Calculated properties

## ordered Cd0.75Zn0.25Te0.25S0.75 (space group Pmm2)
rSCAN results
hole mass (harmonic mean over directions): 0.302 m_e

## TlKF2 (space group R-3m)
PBEsol results
hole mass (harmonic mean over directions): 3.062 m_e
shear modulus (Hill average): 14.49 GPa
Young's modulus (Hill average): 38.34 GPa
elastic constant C11: 52.50 GPa
elastic constant C12: 22.75 GPa